| Compound | Symmetry | System | Functional | Remark | Ionisation energy [eV] |
|---|---|---|---|---|---|
| In₄AlAs₂Sb₃ | Imm2 | (100) facet, 8.9 Å film | HSE06 | - | 4.97 |
| GeP | R3m | sheet, 1 layer | BEEF-vdW | - | 6.11 |
| antifluorite rubidium(I) oxide | - | (110) facet, 4.7 Å film | HISS | - | 2.81 |
| ZnGaNO | Pmc2₁ | (010) facet, 16.7 Å film | HLE17 | - | 6.65 |
| BaCuBi | P6̄m2 | (112̄0) facet, 9.3 Å film | HSE06 | - | 3.42 |
| Sr2LuBiO6 | P21/c | (010) surface, 5.9 Å film | r2SCAN+D4 | - | 5.02 |
| Mo₂S₃Te | P2/m | 2D form, 2 layers | SCAN+rVV10 | - | 4.60 |
| SiP (silicon monophosphide) | R3m | 2D form, 4 layers | HSE12 | doubtful | 5.79 |